Computed values

Compound	Symmetry	System	Functional	Result
ordered InSe₀.₅S₀.₅	Pm, #6	2D sheet, N = 2 layers	r²SCAN+D3(BJ)	directional harmonic mean hole mass ⟨1/mh*⟩⁻¹ 4.226 m₀
CdZnSe2	P3m1	(11-20) surface, 8.2 Å film	PBEsol+D3(BJ)	EA 4.13 eV
Zn₂CdMgS₄(112̄0)	P3m1, #156	t_film = 5.9 Å	PBEsol	avg. NN distance rNN 2.313 Å; z_max − z_min of the slab's atomic positions 4.378 Å; shortest interatomic distance 2.239 Å
Zr₂HfN₃	P3̄m1, #164	neutral missing N atom (V(N)) (next to 6 Zr), 24-atom simulation cell	PBE	density of states N(E) averaged over approximately EF ± 0.4 eV 0.354 states/eV per atom